Calculated properties

1. PbSr in #63, r2SCAN structure, axes c < a < b: HSE06 + Boltzmann transport with a constant mean free path (remark: the same calculation in r2SCAN missed its lab check; so anisotropic that a polycrystal's value can lie far from the mean) apparent charge-carrier density from the modulus of the mean Hall constant at 295 K 0.602 ×10²² cm⁻³, 295 K Hall mobility per nm of MFP 2.73 cm2/V·s
2. the gas-phase dissociation nBu⁺ (rearranged) → CH3CH2CH2CH⁺ (rearranged) + H, parent molecule: butyl radical: ωB97M-V//ωB97X-D3(BJ) (remark: not checked against measurements) energy of dissociation at 0 K 3.74 eV
3. monoclinic zirconium(IV) oxide in #14, F replacing O next to the H interstitial, charge +1, spin 1/2, on the O site with 3 Zr at a mean 2.09 Å, about C1 symmetry, nucleus: O with 4 Zr at 2.11 to 2.31 Å, 2.11 Å from the atom with the most spin: r2SCAN on HSE06 geometries (remark: this charge is never the stable one) electric quadrupole interaction constant eQV_zz/h of O-17 0.41 MHz, integrated spin magnetization in the atom's Voronoi volume 0.077 electrons
4. amorphous InGaZnO4 (cooled at 3 K/ps), O atom (bonded to 1 In, 2 Ga and 1 Zn; 3.74 Å from the defect) at an O vacancy holding one H (charge -1; as H on metal; the missing O was bonded to 3 In; nearest metals In at 1.6 Å, In at 2.1 Å, In at 2.2 Å, Ga at 2.9 Å and Ga at 3.5 Å): HSE06 on r2SCAN geometries (remark: such values missed their lab check; a learned potential made the glass; metals trap two of the electrons, and in HSE06 such forms are almost never as stable as charge +1) ¹⁷O quadrupole coupling constant (C_Q) -2.19 MHz
5. CH3CH2O adsorbed on the (0001) face of ruthenium already covered with 1.9 cyclopentadienyl ligands per square nanometer, 1.59 nm² cell: optB88-vdW//rev-vdW-DF2 (remark: the same calculation in rev-vdW-DF2 missed its lab check on clean surfaces) formation energy relative to CH4(g), H2O(g) and H2(g) 0.78 eV
6. Hf(NEtMe)4 adsorbed on amorphous HfO2 with 6.7 OH per nm², coverage 0.42 per nm², reacted: HfC12H33N4 (with H from the surface, on O): ωB97M-V//r2SCAN+rVV10 (remark: not checked against measurements; one small patch, and a learned potential made the glass; other products may be lower) reactive adsorption energy E_ads vs. gas-phase adsorbate (more negative = stronger binding) -2.68 eV
7. a-Si3N4 with 4.3 NH2/nm² and 4.3 NH/nm², reaction N-H* + Hf(NMe2)4 → N-Hf(NMe2)3* + HNMe2 (Hf(NMe2)4 = tetrakis(dimethylamido)hafnium) at a full inhibitor layer of 1,2,4-triazole (bound by triazole + NH2* → C2H2N3* + NH3; 3.4 per nm²), 1.16 nm² cell: r2SCAN+rVV10 (remark: not checked against measurements; its edge-sharing tetrahedra may be unusually reactive; one patch of a glass that a learned potential made; the slab has a lower form) reaction energy with the products still adsorbed, referenced to the separated reactants 0.02 eV, overall energy change of reaction from isolated reactants to isolated products -0.40 eV
8. Co-decorated Σ7(321)/[-111] STGB in fcc-Rh, substituting for Rh, 1.23 solute atoms per nm²: LDA + Landauer transport (remark: the same calculation in r2SCAN missed its lab check on pure metals' clean boundaries; what a magnetic solute adds depends strongly on the functional; may not be converged) excess specific resistance relative to the clean boundary -0.002 fΩ m², Sharvin-corrected specific resistance 0.503 fΩ m², ⟨R⟩, average electron reflection probability 53.6 %, area-normalized Landauer conductance 1.066 ×10¹⁵ S/m²
9. gas-phase reaction SiH2Cl2 → SiHCl + HCl: r2SCAN-D4//PBE0-D3(BJ) (remark: not checked against measurements; the saddle lies below the separated products) enthalpy of activation at 298 K (one step) 278.3 kJ/mol
10. elemental silicon (Si) in #227, in hydrostatic tension: DFT (r2SCAN) length of the most stretched Si–Si bond at 0% mean linear strain 2.356 Å, length of the most stretched Si–Si bond at 0.8% mean linear strain 2.374 Å, length of the most stretched Si–Si bond at 2% mean linear strain 2.403 Å, length of the most stretched Si–Si bond at 4% mean linear strain 2.450 Å, length of the most stretched Si–Si bond at 6% mean linear strain 2.497 Å, length of the most stretched Si–Si bond at 8% mean linear strain 2.544 Å
11. gas-phase dissociative ionization e⁻ + ZnHMe → ZnMe⁺ + H + 2 e⁻: PBE0-D3(BJ)//ωB97X-D3(BJ) (remark: not checked against measurements) reaction threshold energy from thermochemistry at 0 K 10.53 eV
12. a-In–Ga–Zn–O with cation ratio In:Ga:Zn = 10:1:1, O atom (bonded to 2 In and 2 Ga; 3.54 Å from the defect) at interstitial H (charge -1; as a hydroxyl; nearest metals In at 2.6 Å, In at 2.7 Å, In at 2.7 Å, In at 2.8 Å and In at 2.9 Å): HSE06 on r2SCAN geometries (remark: such values missed their lab check; a learned potential made the glass; it may ionize in a larger cell; metals trap two of the electrons, and in HSE06 such forms are almost never as stable as charge +1) ¹⁷O quadrupole coupling constant (C_Q) 1.77 MHz
13. perovskite-type PrScO3, stress-free, space group Pnma, pseudocubic axes a ≤ b ≤ c, single domain at 0 K and fixed strain: r2SCAN+rVV10 with PBEsol's Born charges and ε∞ smallest principal component of the static permittivity tensor 22.6, intermediate principal component of the diagonalized static dielectric tensor 23.8, ε_static (largest eigenvalue) 25.9
14. wurtzite gallium mononitride, Al interstitial, charge +3, no free-carrier scattering, 1e20 defects/cm³, averaged over directions: PBEsol (partly with r2SCAN force constants) + T-matrix and Boltzmann transport (remark: the same calculation in r2SCAN missed its lab check on dopants that give free carriers; the defect's scattering is probably a little low) 300 K lattice thermal conductivity with phonon MFPs boundary-limited to 20 nm 12.3 W/m-K, 300 K lattice thermal conductivity with phonon MFPs boundary-limited to 100 nm 21.7 W/m-K, 300 K lattice thermal conductivity with phonon MFPs boundary-limited to 1000 nm 36.6 W/m-K
15. B-O bond-breaking reaction of water with the borosilicate glass model B(OH)2-OSi(OH)3 in aqueous solution (aided by H3PO4), 3 further explicit waters, etchant at 1 mol/L, associative path: r2SCAN-D4/SMD//B3LYP-D4 (remark: this method missed its lab check) Gibbs energy change ΔG for forming the prereaction complex from the separated reactants at 25 °C 9.6 kJ/mol, G(TS1) − G(separated reactants) for B–O formation at 25 °C 37.4 kJ/mol, G_rel of the 1st intermediate (adduct, T = 25 °C, referenced to separated reactants) 32.5 kJ/mol, ΔG of the second intermediate vs. separated reactants (adduct, 25 °C) 44.3 kJ/mol, G(product complex) − G(separated reactants) at 25 °C 17.8 kJ/mol
16. the gas-phase dissociative electron attachment e⁻ + Rh(acac)(C2H4)2 → Rh(C2H4)2⁻ + acac, acac: acetylacetonato: r2SCAN-D4//ωB97X-D3(BJ) (remark: not checked against measurements) reaction threshold energy from thermochemistry at 0 K 2.74 eV
17. gaseous SiH(SMe), name: hydrido(methanethiolato)silicon: ωB97M-V//ωB97X-D3(BJ) (remark: not checked against measurements) adiabatic ionization energy 8.52 eV
18. BiO4Pd2 in #2, r2SCAN structure, axes a < b < c: DFT (PBEsol) (remark: it has a gap, or nearly one, in some functional, so may be no metal) ρ·λ (constant-MFP model, with ρ taken as 3/Tr σ) 48.0 ×10⁻¹⁶ Ω m²
19. MgCl2(10-14) slab, reaction MgH* + Cl* → Mg vacancy + MgHCl(g) at a top Mg atom (originally bonded to 5 Cl), 1.56 nm² cell: HSE06-D3(BJ)//r2SCAN+rVV10 (remark: not checked against measurements) energy change on desorption of the etch product 3.04 eV
20. Ge–H oxidation reaction of GeH3-H with the HO2⁻ ion in aqueous solution, 3 further explicit waters, etchant at 1 mol/L, one-step oxidation: PBE0-D3(BJ)/SMD//B3LYP-D4 (remark: this method missed its lab check; the change with temperature is unreliable; ωB97M-V's barriers for Ge and SiGe are far above those from measured etch rates) log10 k (Eyring, per bond, k in s⁻¹, 80 °C, 1 M etchant) -5.2
21. nickel monoaluminide (NiAl) in #221, Rh diffusion via vacancies, on Ni's site, paired with a vacancy of Ni: optB86b-vdW on r2SCAN geometries (remark: not checked against measurements) solute–vacancy binding enthalpy at 0 K (positive when the pair is bound) 0.03 eV
22. AlHCl2/Ir(111): rev-vdW-DF2 (remark: this method missed its lab check on binding energies; a bond is so stretched that an adsorbate may be little more than its pieces) G_ads (harmonic), 10 Pa, 200 °C -1.78 eV, G_ads (harmonic), 10 Pa, 300 °C -1.52 eV, G_ads (harmonic), 10 Pa, 400 °C -1.27 eV
23. MnP-type NiSi in Pnma: r2SCAN + Boltzmann transport (remark: this method missed its lab check) ρa(373 K), phonon-limited 11.4 micro-ohm cm, electrical resistivity due to phonon scattering at 373 K, current along b 12.5 micro-ohm cm, ρph along the c axis at 373 K 12.2 micro-ohm cm, ρph,avg at 373 K (average over directions) 12.0 micro-ohm cm
24. product complex (PC) for the ligand exchange RhF6(g) + AlCl3(g) → RhClF5(g) + AlCl2F(g), quartet: ωB97X-D3(BJ) d(Rh–F) for the bond broken by the reaction 4.13 Å, Mayer bond order (MBO) of the Rh–F bond cleaved during the reaction 0.00, d(Al–Cl) for the bond broken by the reaction 2.40 Å, Mayer bond order (MBO) of the Al–Cl bond cleaved during the reaction 0.48, separation of the rhodium and chlorine atoms between which the reaction forms a bond 2.31 Å, MBO of the Rh–Cl bond that forms in the reaction 0.83
25. W (110), bare, tetrakis(dimethylamido)hafnium adsorbed on a full inhibitor layer of HCOOH (bound by HCOOH → CHO2* + ½ H2; 7.4 per nm²), 1.48 nm² cell: r2SCAN+rVV10 shortest Hf–O distance between the molecule and an inhibitor (Hf in the molecule, O in the inhibitor) 2.29 Å, height of the precursor's Hf relative to the undisturbed layer's topmost non-H atom 2.1 Å, Q_Bader(adsorbate) 0.03 e
26. cobalt disilicide (CoSi2) in #225, W interstitial: LAK + defect scattering theory (remark: not checked against measurements) residual resistivity per atomic percent in the dilute limit 13.2 μΩ cm per at.%
27. wurtzite zinc monoxide, Au replacing Zn, charge +2, spin 1/2, about Cs symmetry, nucleus: Au with 5 O at 2.01 to 2.31 Å, part of the defect, 2.31 Å from the atom with the most spin: r2SCAN on HSE06 geometries integrated spin magnetization in the atom's Voronoi volume 0.178 electrons
28. alpha-quartz silicon(IV) oxide in #154, Se replacing O, charge -1, spin 1/2, about C1 symmetry, nucleus: Se with 2 Si at 2.15 to 2.43 Å, part of the defect, 2.43 Å from the atom with the most spin: hybrid DFT (HSE06) (remark: this charge is never the stable one; the isotropic part lacks core polarization; in a test radical the isotropic part was over 25% off the all-electron value) ⁷⁷Se isotropic hyperfine constant a_iso 217 MHz, b(⁷⁷Se) in A∥ = a + 2b 125 MHz
29. fragmentation of gaseous Ga(OSiH3) into Ga⁻ and SiH3O upon electron attachment: r2SCAN-D4//ωB97X-D3(BJ) (remark: not checked against measurements; an atom's spin-orbit lowering may be too small) reaction threshold energy from thermochemistry at 0 K 4.48 eV
30. wet-etch step in which H2SO4 in water breaks the Al-N bond of the AlN cluster model Al(OH)2(H2O)-NHAl(OH)2(H2O), 3 further explicit waters, etchant at 1 mol/L, its parts already together, a path on which the metal first binds the new group: ωB97M-V/SMD//B3LYP-D4 (remark: this method missed its lab check; the metal has fewer neighbors than in many solids, so may react far more easily than its film; the metal may hold too few waters; ωB97M-V's barriers on metals are below measured ones; forms with a further bridge, which can be much lower, were left out) maximum Gibbs energy rise from the reactants or any minimum to a later transition state at 25 °C 90.5 kJ/mol, common logarithm of the transition-state theory (TST) rate per bond per second with 1 molar pre-associated etchant at 25 °C -3.1
31. a single Mo adatom on Cu(100) under 3% of biaxial compression: DFT (PBEsol) (remark: the same calculation in r2SCAN+rVV10 missed its lab check on metal adatoms) adatom binding energy relative to the free atom (negative = bound) -3.129 eV
32. Ti(CH3CH(CH3)O)4 adsorbed on N/Ti-terminated TiN(100): rev-vdW-DF2 (remark: this method missed its lab check on binding energies) G_ads (harmonic), 10 Pa, 200 °C -2.03 eV, G_ads (harmonic), 10 Pa, 300 °C -1.64 eV, G_ads (harmonic), 10 Pa, 400 °C -1.26 eV